Simulation summary

Within MS2, AuGe2 (space group Fm-3m) is found to have a density of electronic states g(E) within roughly 0.2 eV on either side of the Fermi level of 0.500 states/eV per atom and an average Fermi velocity of 8.811 10⁵ m/s.